We ran DFT (r2SCAN) on HfNi15Sn4 (P4/mmm) and found that its K_0 is 189 GPa.
We ran r2SCAN+rVV10 on RbYSe2 (R-3m) and found that its K_0 is 41 GPa.
When Ca3La3Pt4 (Amm2) is calculated with r2SCAN+rVV10, the K_0 is 68 GPa.
When Lu3CuO6 (P-1) is calculated with r2SCAN+U, the K_0 is 167 GPa.
We ran DFT (r2SCAN) on Cd3IrO6 (R-3) and found that its K_0 is 128 GPa.
When Pa15SnN16 (Im-3m) is calculated with DFT-PBEsol, the K_0 is 223 GPa.
We ran DFT (r2SCAN) on V2Ru3Be (P4/mmm) and found that its K_0 is 259 GPa.
When MgZr2N3 (C2/m) is calculated with DFT (r2SCAN), the K_0 is 220 GPa.